Computed values

crystal, symmetry, system, functional, remark, result, experiment
CdAs2 (cadmium diarsenide), I4122, -, r2SCAN with spin-orbit coupling, -, spin splitting at the top of the valence band with the r2SCAN meta-GGA 5 meV; linear-in-k spin-splitting parameter of the valence band edge from r²SCAN 0.35 eV Å; Rashba character of the spin texture around the valence band maximum in r²SCAN 0.00 %; r²SCAN VB-edge uniaxial spin fraction 95 %; overall uniaxial spin fraction at the valence band maximum in r²SCAN 95 %, -
Hf2Ge (101), I4/mcm, -, PBEsol, -, specific surface energy 2.19 J/m2, -
Ni3InGa2, P6/mmm, "(0001) surface, sites: 1", "RPA, on RPBE's structures", -, H adsorption energy (RPA) -0.68 eV, -
BaPdAl, Pbcm, (100) surface, r2SCAN, -, work function Φ 2.14 eV, -
NbFeB, P-62m, -, r2SCAN, -, modulus of rigidity (G) 169 GPa; E 410 GPa, -
Fe2Co3, I4/mmm, -, r2SCAN, -, "surface energy γ of the lowest-energy face in its most stable termination 2.43 J/m2; Φ (lowest-energy face, lowest-energy termination) 4.78 eV", -
Zr3NiO, Cmcm, -, r2SCAN+rVV10, -, elongation of the equilibrium morphology 1.03; equilibrium morphology flatness 1.147; percentage of total facet area from the dominant form in the equilibrium morphology 24 %; weighted surface energy γ̄ (Wulff shape) 2.06 J/m2; E_form (5 nm NP) -1.167 eV atom⁻¹; equilibrium morphology sphericity 0.94, -
MnCo2Ga3, P4/mmm, -, r2SCAN, -, crystallographic density D_x 8.51 g/cm3; energy above the lowest-energy combination of other phases 54 meV/atom; atomisation energy per atom 3.69 eV atom⁻¹; DOS at E_F 0.44 per eV per atom, -
TmCu2Ge2 (112), I4/mmm, -, r2SCAN, -, work function Φ 4.44 eV, -
Sc4CoRu3, I4/mmm, (100) surface, r2SCAN, -, specific surface energy 1.94 J/m2, -
HfF4 (hafnium(IV) fluoride), C2/c, -, a fit to the RPA's screening (on r2SCAN's bands), -, screening wave vector 1.45 Å⁻¹, -
GaRuO4, P21/c, -, r2SCAN, -, crystallographic density D_x 6.29 g/cm3; energy above the lowest-energy combination of other phases 5 meV/atom; atomisation energy per atom 4.88 eV atom⁻¹, -
CaZn2, P63/mmc, -, r2SCAN, -, formation energy -0.30 eV atom⁻¹, CaZn2 (Imma): formation enthalpy = -22.5 kcal/mol (298 K)
Sr8Pt8Te8SO47, P1, -, r2SCANh, -, atomic volume 14.3 Å^3/atom, -
Fe3Rh4Ge, P4/mmm, -, r2SCAN, the magnetic order is undecided, total magnetic moment per atom 0.49 μ_B/atom, -
Sc3Sb2S, P-3m1, -, r2SCAN, -, B_0 78 GPa, -
Ta2GaC MAX phase, P63/mmc, -, r2SCAN, -, formation energy -0.58 eV atom⁻¹, -
cubic double perovskite barium magnesium tungstate (110), -, -, PBEsol, -, specific surface energy 1.09 J/m2, -
LiIn7Nb8F48, R-3, -, HSE06, -, calculated direct band gap 3.74 eV, -
CdNi2TeO6, R3, -, HSE06, -, calculated direct band gap 2.94 eV; bandgap calculated with spin–orbit coupling (SOC) 2.81 eV, -
β-ZrSi, Cmcm, -, PBEsol, -, crystallographic density D_x 5.75 g/cm3; energy above the lowest-energy combination of other phases -100 meV/atom; DOS at E_F 0.25 per eV per atom, ZrSi (phase not stated): density = 5.56 g/cm³ (X-ray)
CuIn2AsS2, I-4m2, interstitial P (P_i), "r2SCAN, against HSE06's band edges", -, "donor CTL below the CB minimum 0.55 eV; deepest defect energy level (above the VBM or below the CBM, whichever is closer) 0.09 eV", -
Sc2Ti2O7 (111), C2/m, -, r2SCAN+U, -, anion-site hydrogen adsorption energy ΔE_ads 0.25 eV, -
MgZrN2, I41/amd, neutral missing N atom (VN), r2SCAN with the RPA's correction, -, RPA-corrected E_f(V_X) for the most electronegative element X 3.18 eV, -